hexagonal Ti₂SnN [P6₃/mmc], (11-20) slab, 7.8 Å thick film
functional: HSE03
calculated band gap: 0.00 eV

trigonal Cs₂LiCrI₆ [P-3m1], neutral O interstitial (Oᵢ), 30-atom cell, μi = μi(pure element)
functional: hybrid DFT (HSE06)
remark: doubtful: it includes the strain energy of another functional's geometry
ΔEf: 2.19 eV

rhombohedral Ga₃Al₄P₄As₃ [R3m]
functional: B3LYP
calculated widest gap in the density of states around EF: 2.464 eV
calculated highest occupied to lowest unoccupied eigenvalue gap: 2.464 eV

tetragonal V₃W [P4/mmm], Mo at the W position (Mo_W), 1 out of 8
functional: r2SCAN-L
remark: doubtful: it includes the strain energy of another functional's geometry
ΔE_sub: -0.10 eV

tetragonal ordered GaAs₀.₂₅Sb₀.₇₅ [P-4m2], Si at the Ga position (Si_Ga) (next to 2 As and 2 Sb), 1 out of 16
functional: hybrid DFT (HSE06)
calculated widest gap in the density of states around EF: 0.400 eV
calculated highest occupied to lowest unoccupied eigenvalue gap: 0.000 eV
experiment: undoped GaAs0.25Sb0.75 (alloy, F-43m): band gap 0.68 eV (polycrystal, 300 K, optical)

La3Mn2Sb3O14 [R-3m], Ga substituting for Mn (8-fold site), 1 in 4
functional: hybrid DFT (HSE06)
remark: doubtful
calculated widest gap in the density of states around EF: 1.177 eV

tetragonal Hf₃Pd₅ [P4/mmm]
functional: MACE-MPA-0 (machine-learned potential)
ΔHf: -0.80 eV per atom

rhombohedral ordered AlAs₀.₅Sb₀.₅ [R-3m], Sn at the Sb position (Sn_Sb), 1 out of 13
functional: DFT (r2SCAN)
a-axis length: 3.795 Å
c-axis length: 19.97 Å
average distance from the dopant site to its 6 nearest neighbors: 2.933 Å
change in cell volume per atom: 0.162 %